Within r2SCAN+rVV10, monoclinic MoO2(100) covered by orthorhombic NiSi(001), coincidence cell 3 is found to have a work of separation of 2.00 J/m^2, a shortest interatomic distance across the interface of 1.68 angstrom and a contact potential difference (CPD) of 0.252 eV. Within r2SCAN+rVV10 with HSE06 band edges, orthorhombic CaTiO3(010) on top of spinel MgIn2S4(100) is found to have a valence band step from the substrate to the film of -1.21 eV and a conduction band step from the substrate to the film of -0.0139 eV. cubic PbS(110) covered by orthorhombic Ca2SiO4(100) was studied in r2SCAN+rVV10, where its work of separation equals 0.758 J/m^2, its shortest interatomic distance across the interface equals 2.35 angstrom and its interface dipole barrier equals -2.28 eV. Within r2SCAN+rVV10, wurtzite-derived Mg2PN3(100) covered by fcc Pt(111) (remark: this method failed a lab check: work of separation) is found to have a work of separation of 1.97 J/m^2. Within r2SCAN+rVV10 with HSE06 band edges, tetragonal LaCuOSe(102) on top of cubic Ge(100) is found to have a valence band step from the substrate to the film of -0.684 eV and a conduction band step from the substrate to the film of 1.27 eV. orthorhombic BaAg2In5 (Immm, orthorhombic) was studied in r²SCAN, where its ΔHf equals -0.31 eV per atom. Fm-3m Al(100) on I-4 InPS4(100) was studied in r2SCAN+rVV10 with HSE06 band edges (remark: this method failed a lab check: a barrier's change between two metals on one substrate), where its ΦBn equals 1.43 eV and its ΦBp equals 2.04 eV. Within r2SCAN+rVV10 with HSE06 band edges, cubic BaS(100) on top of cubic SrO(100) is found to have a valence band step from the substrate to the film of 0.0688 eV and a conduction band step from the substrate to the film of -1.64 eV. Within r2SCAN+rVV10, cubic ScPtSb(100) covered by cubic HfN(100) (remark: this method failed a lab check: work of separation) is found to have a work of separation of 2.04 J/m^2. tetragonal BaTiO3(100) covered by cubic ZnSe2(100) was studied in r2SCAN+rVV10, where its work of separation equals 0.481 J/m^2, its shortest interatomic distance across the interface equals 2.75 angstrom and its interface dipole barrier equals -0.228 eV. cubic YP(100) covered by AlB2-type YSi2(10-10) was studied in r2SCAN+rVV10, where its work of separation equals 1.06 J/m^2, its shortest interatomic distance across the interface equals 2.85 angstrom and its contact potential difference (CPD) equals 0.493 eV. Within r²SCAN, CsCl-type MnNi (110) is found to have a surface energy of 2.03 J/m^2.